formula, space group, system, functional, result
Al2PAs, Cm, -0.8% biaxial strain in the (001) plane, PET-OMat-S (machine-learned potential), strain energy 1.435 meV per atom; ⟨σ_∥⟩ (tension positive) -1.337 GPa
InGdN₂, No. 166, +3% biaxial strain parallel to (0001), PET-OMat-S (machine-learned potential), atomic volume 14.9 Å³/atom